Simulation summary

We ran DFT (PBE) on a freestanding sheet of SnHgS2 (remark: doubtful) and found that its ionization energy is 5.42 eV.
We ran PET-OMAD-S (machine-learned potential) on rhombohedral GaB4N3P2 (R3m) (under biaxial strain of +3% in the (0001) plane) and found that its volume is 9.7 Å³ per atom.